Within DFT-HSE06, Li3Ga4SbTe6 in R3, no. 146 is found to have a calculated band gap of 2.05 eV.

BaPbTe2 in R-3m was studied in HSEsol, where its calculated band gap equals 2.16 eV.

germanium disulfide in R-3m, no. 166 was studied in r2SCAN+rVV10, where its calculated band gap equals 0.13 eV. When GeS2 (phase not stated) is measured, the band gap is 3.4 eV.

LiCrF6 in R-3, no. 148 was studied in r2SCAN+U+rVV10, where its calculated band gap equals 0.72 eV.

B3ON2F in P2_1, no. 4 was studied in DD-r2SCANH, where its calculated band gap equals 8.23 eV.

Within DFT-HSE06, Ga(OH)2Cl in P2_1/c, no. 14 is found to have a calculated band gap of 5.62 eV.

SbAs3O6 in P2_1, no. 4 was studied in DFT-HSE06, where its calculated band gap equals 4.77 eV.

Within DFT-HSE06, In4Ga8O15(AsO4)2 in P321, no. 150 is found to have a calculated band gap of 2.72 eV.

Within DD-r2SCANH with spin-orbit coupling, CsCuZrSe3 in Cmcm, no. 63 is found to have a calculated band gap of 1.13 eV.

Within DFT-r2SCAN, FePd6Pb2 in I4/mmm, no. 139 is found to have a calculated band gap of 0.00 eV.

Within DFT-HSE06, K8W3S7 in R-3 is found to have a calculated band gap of 0.75 eV.

PbTi2O5 in Pnma, no. 62 (spin-unpolarized) was studied in r2SCANh, where its calculated band gap equals 3.52 eV.

Within r2SCAN+rVV10, CaYSbTe in P4/mmm, no. 123 is found to have a calculated band gap of 0.00 eV.

Within DFT-r2SCAN, NiAl3Si2O10 in Pca2_1, no. 29 is found to have a calculated band gap of 0.66 eV.

Within DFT-HSE06, ZnZrSn5O13 in C2/m, no. 12 is found to have a calculated band gap of 3.17 eV.

Within DFT-r2SCAN, Cs2AcF5 in Pnma, no. 62 is found to have a calculated band gap of 6.96 eV.

Within DFT-HSE06, Ce7SnO16 in Fm-3m is found to have a calculated band gap of 3.17 eV.

Within DFT-r2SCAN, TaFe2Co3Sb3 in Imm2, no. 44 is found to have a calculated band gap of 0.00 eV.

Within r2SCANh, Mg10Mn3O16 in C2/m is found to have a calculated band gap of 3.78 eV.

Within DFT-HSE06, MgAl2SnO6 in R3, no. 146 is found to have a calculated band gap of 5.54 eV.

BiBO3 in R-3c was studied in HSE06 with spin-orbit coupling, where its calculated band gap equals 2.98 eV.

MgAlAsTe in Pca21 was studied in DFT-HSE06, where its calculated band gap equals 2.81 eV.

Within DFT-HSE06, BiZnO3 in R3, no. 146 is found to have a calculated band gap of 1.47 eV.

Within DFT-HSE06, CsCuSe2 in Cmcm, no. 63 is found to have a calculated band gap of 1.24 eV.

MgIn2(P2S6)2 in P2, no. 3 was studied in DFT-HSE06, where its calculated band gap equals 2.79 eV.

CsAgHfSe3 in Cmcm, no. 63 was studied in DD-RSH-CAM with spin-orbit coupling, where its calculated band gap equals 1.43 eV.

Lu4Zr3O10SCl2 in Pm, no. 6 was studied in G0W0 with spin-orbit coupling, where its calculated band gap equals 5.18 eV.

Within DFT-HSE06, AgBi11Ta4O28 in P1, no. 1 is found to have a calculated band gap of 1.44 eV.

Si6Se in I-4m2, no. 119 was studied in DFT-HSE06, where its calculated band gap equals 0.78 eV.

Within r2SCAN+rVV10, Pt4Br7F9 in P1, no. 1 is found to have a calculated band gap of 1.57 eV.

KMo2O4F5 in Pmn2_1, no. 31 was studied in HSE06+D3, where its calculated band gap equals 4.49 eV.

Rb3B3O7 in P-1, no. 2 was studied in DFT-HSE06, where its calculated band gap equals 4.53 eV.